Mo(110) with adsorbed CCC(C)O by rev-vdW-DF2 (remark: this method missed its lab check) → formation energy relative to CH<sub>4</sub>(g), H<sub>2</sub>O(g) and H<sub>2</sub>(g) 4.36 eV
aminated monoclinic HfO2(001), with 3.8 bridging NH2 and 3.8 bridging OH per nm², Si atom (in C3H9Si; bonded to 3 C, and to N of the surface) of the adsorbed product of the step N-H* + SiMe3(NMe2) → N-SiMe3* + HNMe2, coverage 0.95 per nm² by r2SCAN+rVV10 (remark: the surface is metastable, as it has a lower form; the product may have lower forms) → Si–C bond length 1.87 Å, length of the Si-N bond to the substrate 1.75 Å, height above the topmost non-hydrogen atom of the adsorbate-free surface 1.7 Å
a-SiO<sub>2</sub> slab with a surface OH concentration of 4.1 per nm², reaction O-H* + SiHCl3 → O-SiCl3* + H2 (first ligand exchange), 1.45 nm² supercell by r2SCAN+rVV10 (remark: one patch of a glass that a learned potential made) → vacuum-referenced highest occupied level of the reacted slab once any volatile product has desorbed -8.12 eV, E<sub>LUMO</sub> of the reacted slab vs. vacuum (any gas-phase product removed) -1.93 eV, shift in the cell's dipole toward the vacuum after the step and purge of any gaseous product, referenced to the pre-step surface -0.02 e Å
Mo(NH)(PF<sub>3</sub>) adsorbed on the Mo/N-terminated (001) surface of β-Mo<sub>2</sub>N by optB88-vdW//rev-vdW-DF2 (remark: the same calculation in rev-vdW-DF2 missed its lab check; some starts fell apart, so it may be short-lived) → reaction energy of formation from solid molybdenum and the gases HF, PH<sub>3</sub>, NH<sub>3</sub> and H<sub>2</sub> -2.58 eV
dissociation of adsorbed SiH<sub>2</sub>I into SiHI* and H* on Si-terminated NiSi<sub>2</sub>(111) by harmonic transition-state theory on rev-vdW-DF2 (remark: this method missed its lab check on barriers) → 200 °C forward rate constant, log10(k/s⁻¹) 5.3, 300 °C forward rate constant, log10(k/s⁻¹) 6.5, 400 °C forward rate constant, log10(k/s⁻¹) 7.3, log10 of the reverse rate constant in s⁻¹ at 300 °C, per site at unit coverages 7.4
surface reaction Si<sub>2</sub>H<sub>6</sub>(ads) + Cl(ads) → SiH<sub>3</sub>SiH<sub>2</sub>(ads) + HCl(ads) on Si-terminated IrSi(011) (lattice parameters b < a < c) by r2SCAN+rVV10//rev-vdW-DF2 (remark: not checked against measurements; an adsorbate has partly split) → reaction energy relative to isolated adsorbed species, without coadsorbate interactions -0.83 eV
C + O system (two neutral atoms in free space), lowest-energy state found, with respect to the isolated atoms by scalar-relativistic LDA (remark: not checked against measurements) → E<sub>int</sub> at R = 0.25 Å 740.3 eV, E<sub>int</sub> at R = 0.3 Å 503.8 eV, E<sub>int</sub> at R = 0.35 Å 362.4 eV, E<sub>int</sub> at R = 0.4 Å 265.1 eV, E<sub>int</sub> at R = 0.45 Å 190.7 eV, E<sub>int</sub> at R = 0.5 Å 133.9 eV
CNH* → CN* + H* on Ru(10-15) by RPBE//rev-vdW-DF2 → activation energy from the adsorbed reactant 1.14 eV